Simulation summary

Crystal & Symmetry & System & Method & Remark & Result \\
\hline
SrAg2SiSe4 & I222 & - & r2SCAN and r2SCAN+rVV10 & signs depend on the cell's orientation & ionic contribution to the Pockels coefficient r52 2.06 pm/V; ionic contribution to the Pockels coefficient r41 1.50 pm/V; ionic contribution to the Pockels coefficient r63 1.07 pm/V \\
SrIn2P2 & P6_3/mmc & electrons & HSE06 + spin-orbit coupling & - & S (300 K, doping 1e+18 cm⁻³) -218 uV/K; S (300 K, doping 1e+19 cm⁻³) -88 uV/K; S (300 K, doping 1e+20 cm⁻³) -136 uV/K; S (300 K, doping 1e+21 cm⁻³) -48 uV/K \\
GaAl2(PO4)3 & C2 & - & r²SCAN & - & elastic stiffness C11 67.5 GPa; elastic stiffness C12 14.6 GPa; elastic stiffness C13 19.4 GPa; elastic stiffness C22 67.0 GPa; elastic stiffness C23 17.7 GPa; elastic stiffness C33 95.7 GPa \\
Na3TlO2 & Pnma & - & r²SCAN & - & phonon contribution to the Helmholtz free energy (T = 50 K) 39 meV atom⁻¹; phonon contribution to the Helmholtz free energy (T = 100 K) 36 meV atom⁻¹; phonon contribution to the Helmholtz free energy (T = 200 K) 20 meV atom⁻¹; phonon contribution to the Helmholtz free energy (T = 298 K) -5 meV atom⁻¹; phonon contribution to the Helmholtz free energy (T = 600 K) -125 meV atom⁻¹; phonon contribution to the Helmholtz free energy (T = 1000 K) -343 meV atom⁻¹ \\